Task: estimate the HISS result for a Si vacancy with added H near the interface of nitrided SiO2 on 4H-SiC(11-20) (2.2 Å into the 4H-SiC from interface 1) (remark: one site in one model; a metastable level in HSE06; the passivant doesn't stay bonded at the defect; the defect moves or rebonds away from this site; includes a wider rearrangement of the stack; its depth differs with its charge; the same calculation in HSE06 missed its lab check).
Answer: E$_t$ − E$_v$ (+2/+1), 4H-SiC 1.38 eV